interstitial O near the interface of amorphous Al2O3 on amorphous InGaZn4O7 (4.3 Å into the amorphous InGaZn4O7 from interface 1, bonded to 1 Ga + 1 In + 2 Zn at charge 0, bonded to 2 Al + 1 In + 1 Zn at charge -2) was studied in TASK (remark: one site in one model; a metastable level in HSE06; the glass itself may hold the carrier; includes a wider rearrangement of the stack; not converged with the cell's size; its depth differs with its charge; the same calculation in HSE06 missed its lab check), where its transition level above valence band of amorphous InGaZn4O7 (-1/-2) equals 0.08 eV.
Within HISS, C replacing O near the interface of an amorphous HfO2 layer on amorphous InGaZn4O7 (0.2 Å into the amorphous HfO2 from interface 1) (remark: one site in one model; includes a wider rearrangement of the stack; an unsure charge correction; its depth differs with its charge; the same calculation in HSE06 missed its lab check) is found to have a transition level above valence band of amorphous InGaZn4O7 (+6/+4) of 2.76 eV.